TM gives hexagonal NiSn3(0001) surface (space group #176) (film 5.9 angstroms in thickness) (remark: doubtful: it includes the strain energy of another functional's geometry) a specific surface energy of 0.71 J m⁻².
HSEsol predicts that tetragonal La6AgGa(100) surface (space group #139) (film 13.3 angstroms in thickness) (remark: doubtful: it includes the strain energy of another functional's geometry) has a specific surface energy of 0.76 J m⁻².
PBEsol gives monoclinic Sc8PdCu2(110) surface (space group #12) (film 4.5 angstroms in thickness) a specific surface energy of 1.40 J m⁻².
PET-MAD-S 1.6 (machine-learned potential) gives monoclinic Nb5V(010) surface (space group #12) (film 20.4 angstroms in thickness) a specific surface energy of 2.13 J m⁻².
HSE12s predicts that rhombohedral MnFe3Ni(11-20) surface (space group #160) (film 4.8 angstroms in thickness) (remark: doubtful: it includes the strain energy of another functional's geometry) has a specific surface energy of 0.30 J m⁻².
PBEsol gives tetragonal NbSn2(100) surface (space group #139) (film 7.3 angstroms in thickness) a specific surface energy of 1.60 J m⁻².
HSE06 predicts that the (110) surface of Mn2IrAl (space group F-43m) (6.2 Å film) (remark: doubtful: it includes the strain energy of another functional's geometry) has a specific surface energy of 1.73 J m⁻².
PBEsol gives the (11-20) surface of TiBiSe2 (space group P-6m2) (7.0 Å film) a specific surface energy of 0.65 J m⁻².